{"compound": "VSnTeS₂Se", "space_group": "Cm", "method": "rVV10", "net magnetic moment [μB/atom]": 0.16}
{"compound": "intermetallic TiNb₂Pb", "space_group": "P4₂/mmc", "method": "LDA", "net magnetic moment [μB/atom]": 0.00}
{"compound": "Cs2VBr4I2", "space_group": "I4/mmm", "method": "r2SCAN-L", "remark": "doubtful: the cells may be in different spin or electronic states, so their differences needn't come from the stated change", "net magnetic moment [μB/atom]": 0.11}
{"compound": "BiTiF₆ (bismuth titanium fluoride)", "space_group": "R3̄", "system": "+0.75% uniaxial strain along [0001]", "method": "PBEsol", "net magnetic moment [μB/atom]": 0.12}
{"compound": "intermetallic CoIr₂Zn", "space_group": "P4mm", "method": "LDA", "net magnetic moment [μB/atom]": 0.08}
{"compound": "Fe₂Ga₂O₅ (iron gallium oxide)", "space_group": "P3̄m1", "method": "PBEsol+SOC", "net magnetic moment [μB/atom]": 0.91}
{"compound": "Mn₄AuC₂As", "space_group": "P6̄m2", "method": "HISS", "net magnetic moment [μB/atom]": 1.90}
{"compound": "intermetallic Fe₂Rh₃Pt₂Ni", "space_group": "Pmm2", "method": "LDA", "net magnetic moment [μB/atom]": 0.79}
{"compound": "intermetallic Pd₈Ni₃Pt", "space_group": "P1", "system": "+0.8% uniaxial strain along [100]", "method": "HSE06", "net magnetic moment [μB/atom]": 0.53}
{"compound": "Fe₃Al₂Si (iron aluminum silicide)", "space_group": "P3̄m1", "method": "LDA", "net magnetic moment [μB/atom]": 0.16}
{"compound": "intermetallic Fe₆IrAl", "space_group": "R3̄m", "method": "HSE12", "net magnetic moment [μB/atom]": 2.36}
{"compound": "Mn₃N (manganese nitride)", "space_group": "P6₃22", "method": "r2SCAN", "net magnetic moment [μB/atom]": 2.31}
{"compound": "intermetallic UPtPb", "space_group": "P6̄2m", "method": "r2SCAN", "net magnetic moment [μB/atom]": 1.00}
{"compound": "CsCl-type FeAl", "system": "-1% uniaxial strain along [110]", "method": "LDA", "net magnetic moment [μB/atom]": 0.32}
{"compound": "intermetallic ZrRuCo₄", "space_group": "F4̄3m", "method": "LDA", "net magnetic moment [μB/atom]": 1.01}
{"compound": "intermetallic WOs₂Ni", "space_group": "P4/mmm", "system": "on the lattice of WFe2Ni", "method": "PBEsol", "net magnetic moment [μB/atom]": 0.00}